First-principles data

Formula	Case	Theory	Remark	Energy of reaction for ligand uptake [eV]
F-terminated m-HfO2(-111) (18.3 F nm⁻²)	reaction Hf* + TMEDA(g) → Hf(TMEDA)* (TMEDA = tetramethylethylenediamine) at a top Hf atom (originally bonded to already come out onto the surface, 6.3 Å from its site, and has 6 F), on a reconstructed surface, cell area 1.31 nm²	r2SCAN+rVV10	not checked against measurements; the surface has many rebuilt forms, and lower ones may exist; the surface is metastable, as it has a lower form	-2.93